Within PBEsol, In2O3 (C2/m) (+3% uniaxial strain along [100], other dimensions held) is found to have a ΔE vs. the undeformed cell of 6.522 meV/atom and a uniaxial normal stress (compression negative) of 5.347 GPa. Within MS-PBEl, TaNiGa (F-43m, No. 216) (biaxially strained by +2% in the (001) plane) is found to have a ΔE vs. the undeformed cell of 11.96 meV/atom and an average in-plane stress (σ$_{xx}$ + σ$_{yy}$)/2 (tensile > 0) of 6.149 GPa. W$_2$RuNi (Pmm2, No. 25) (uniaxial strain ε = +2% along [001]) was studied in PET-OMat-S (machine-learned potential), where its ΔE vs. the undeformed cell equals 4.749 meV/atom and its uniaxial normal stress (compression negative) equals 5.312 GPa. Within MACE-MPA-0 (machine-learned potential), Sc$_3$Cu$_2$Zn (P4/mmm, No. 123) (uniaxial strain ε = -0.5% along [110]) is found to have a ΔE vs. the undeformed cell of 0.153 meV/atom and a uniaxial normal stress (compression negative) of -0.558 GPa.